* bare Rh(111), surface Rh atom (bonded to 9 Rh, and to C of the adsorbate; 0.1 Å above the adsorbate-free surface's top heavy atom) beside intact adsorbed hexafluoroacetylacetone (enol), coverage 1.01 per nm²: r²SCAN ΔSCF on r²SCAN+rVV10 geometries (remark: its lab check passed, but had no case like this) Rh 3d5/2 XPS peak position on a Fermi-referenced binding-energy scale calibrated with one measured line 306.97 eV, ΔE<sub>B</sub>(Rh 3d5/2) relative to the substrate line -0.25 eV, Rh 3d5/2 BE shift from the substrate line (initial-state part only) -0.50 eV, relaxation contribution to the Rh 3d5/2 chemical shift with respect to the substrate peak 0.25 eV
* cubic RhSi (P2<sub>1</sub>3): LAK (remark: not checked against measurements) total Fermi surface area, summed over both spins 3.94 Å⁻², ⟨v<sub>F</sub>⟩ 3.35 ×10⁵ m/s, N(E<sub>F</sub>) 0.123 states/(eV atom)
* the aqueous conversion of [Ga(HCO3)(OH)(H2O)4]⁺ (octahedral, singlet, ligand bound by 1 O, protonated at O) to [Ga(HCO3)(OH)(H2O)3]⁺ (octahedral, singlet, ligand bound by 2 O, protonated at O), balanced by liquid water; ligand, in any protonation state: carbonate: r²SCAN-D4/SMD//B3LYP-D4 with no outer waters (remark: not checked against measurements) standard Gibbs free energy change at 25 °C 11.5 kJ mol⁻¹
* bare (-111) surface of monoclinic HfO<sub>2</sub>, O atom (in ClMoO2; bonded to Mo, and to Hf of the surface; O-Mo 1.72 Å, O-surface Hf 2.29 Å) of the adsorbed product of the step MoO2Cl2 → MoO2Cl* + Cl*, at a coverage of 0.76/nm²: r²SCAN on r²SCAN+rVV10 geometries (remark: the product may have lower forms) ground-state QTAIM charge of O -0.89 e, final-state partial charge on O from Bader analysis, including the charge of the core hole -0.59 e, increase in the adsorbate's Bader electron population with the core hole (an overestimate of the charge transfer) 0.38